Computed values

Crystal	Space group	Theory	Result
Ba3GeO4	Pmn21	HSE	calculated least direct gap 3.79 eV
Ag₂CdGeTe₃Se	P1	HSE	calculated least direct gap 0.92 eV; calculated band gap with spin-orbit coupling 0.73 eV
Ag₂ZrF₇	C2/c	HSE	calculated least direct gap 0.92 eV
ScGeTe₃	R-3	r2SCANh	calculated least direct gap 1.76 eV; calculated band gap with spin-orbit coupling 0.99 eV; density 5.12 g/cm³; energy above competing phases -39 meV/atom
CuHg₂AlTe₄	I-4	HSE	calculated least direct gap 1.01 eV; calculated band gap with spin-orbit coupling 0.76 eV
Mg₆Bi₂PN	Fm-3m	HSE	calculated least direct gap 0.97 eV; calculated band gap with spin-orbit coupling 0.55 eV
Li₃MnO₃	P4₂/mnm	HSE	calculated least direct gap 4.03 eV
barium zirconium borate (BaZr(BO₃)₂)	R-3c	HSE	calculated least direct gap 6.04 eV
barium iron niobate (Ba₂FeNbO₆)	Fm-3m	r2SCANh	calculated least direct gap 2.98 eV; density 6.51 g/cm³; energy above competing phases -32 meV/atom
ordered MgSiAs₀.₅P₁.₅	C2	HSE	calculated least direct gap 1.90 eV; calculated band gap with spin-orbit coupling 1.89 eV
ZnSiAsP	I2₁2₁2₁	HSE	calculated least direct gap 1.86 eV; calculated band gap with spin-orbit coupling 1.77 eV
CdZn₂S₃	Cc	HSE	calculated least direct gap 2.87 eV; calculated band gap with spin-orbit coupling 2.85 eV